{"compound": "adsorbed RuO₄ on bare Ni(111)", "system": "undissociated, 1.20 molecules/nm²", "method": "vdW-DF2", "remark": "the same calculation in r2SCAN+rVV10 missed its lab check", "adsorption energy (negative if bound) [eV]": -3.19}
{"compound": "beta-gallium(III) oxide", "system": "iron–hydrogen complex (Fe_Ga–Hᵢ), ground-state configuration in each charge state", "method": "HSE06 hybrid DFT", "remark": "the supercell may bias an open shell's anisotropy; not checked against measurements", "slope of the defect formation energy versus biaxial strain in the (001) plane (tensile positive) for charge state 0 [meV/%]": -128, "formation energy change per unit tensile strain under [100] uniaxial stress, defect charge 0 [meV/%]": -41}
{"compound": "C/Zr(0001) (single adatom)", "method": "DFT (PBEsol)", "remark": "the adatom is metastable, as it's lower once it enters or rearranges the surface", "shortest adatom–Zr bond length at the global-minimum site [Å]": 2.11, "height above the topmost atom of the clean surface at the most stable adsorption site [Å]": 0.21, "magnitude of the Hirshfeld atomic spin population N↑ − N↓ of the adatom at the minimum-energy site [μB]": 0.00}
{"compound": "pristine α-Al₂O₃(0001)", "system": "C atom (bonded to 2 H, N and C) of intact adsorbed HNEtMe, 0.73 nm⁻² coverage", "method": "r2SCAN on r2SCAN+rVV10 geometries", "net Bader charge of the carbon atom in the ground state [e]": 0.32, "Bader charge on C in the core-hole state, including the charge of the hole [e]": -0.77, "increase in the adsorbate's Bader electron population with the core hole (an overestimate of the charge transfer)": 0.08}